Formula  Space group  Functional  Effective mass of electrons [m_e]
trigonal ZnInSbF6  P3, #143  r²SCAN+rVV10  0.78
tetragonal Rb2KTiOF5  I4mm, #107  r2SCAN  21.00
triclinic C12H8O3  P-1, #2  r²SCAN+rVV10  2.00
HoAlTeO6  P-31c  r2SCAN  0.58
orthorhombic Li3Sr2NbN4 (lithium strontium niobium nitride)  Pnnm, #58  r2SCAN  0.85
monoclinic NaNbO2F2  P2_1/c, #14  r2SCAN  2.70
orthorhombic Ba2HfSeS3  Immm, #71  r²SCAN+rVV10  0.27
RaSrSiS4  P21/m  r²SCAN+rVV10  0.96
Cd4BeS5  I-4  r2SCAN  0.21
trigonal BaThV2O8 (barium thorium vanadium oxide)  P-3m1, #164  r2SCAN  2.50
rhombohedral BaMnMo2O8 (barium manganese molybdenum oxide)  R-3, #148  r²SCAN+U  11.00
CsRbAs2P  Fmmm  r²SCAN+rVV10  0.64
LiVSeS  P-3m1  r2SCAN  2.40
orthorhombic SrCrO4 (strontium chromium oxide)  Cmcm, #63  r2SCAN  1.70
monoclinic Na2InCrSe4 (sodium indium chromium selenide)  P2/m, #10  r2SCAN  0.84
monoclinic RbCu2ICl2  P2_1/m, #11  r²SCAN+rVV10  0.42
orthorhombic V2O3F  Amm2, #38  r²SCAN+U  4.10
tetragonal RbHoSe4 (rubidium holmium selenide)  P4/nbm, #125  r²SCAN+rVV10  0.50
K2Cd(O2)(SeO4)2  P-1  r2SCAN  48.00
Rb2BaOsO4  I-4  r2SCAN  1.20
monoclinic SrCO3  C2/m, #12  r2SCAN  0.73
monoclinic Mg7Si8O22(O2)  C2/m, #12  r2SCAN  16.00
monoclinic SrCa2VF8 (strontium calcium vanadium fluoride)  P2/m, #10  r²SCAN+U  0.60
monoclinic Rb3LaEr2Te6 (rubidium lanthanum erbium telluride)  C2/m, #12  r²SCAN+rVV10  0.53
TlAc(PO4)2  R-3  r2SCAN  0.85
triclinic C6H8N10O10  P-1, #2  r²SCAN+rVV10  7.60
triclinic C6H12Ga4O18P6  P-1, #2  r²SCAN+rVV10  0.82
rhombohedral Ga4B6O15  R3, #146  r2SCAN  0.54
KNaTeBr6  P312  r²SCAN+rVV10  1.60
monoclinic Mn(H2SO4)2(HSO4)2  P2_1/c, #14  r²SCAN+U+rVV10  0.55
rhombohedral Sc3SnS6 (scandium tin sulfide)  R-3, #148  r2SCAN  0.78
GaAsO3  Pcca  r2SCAN  0.54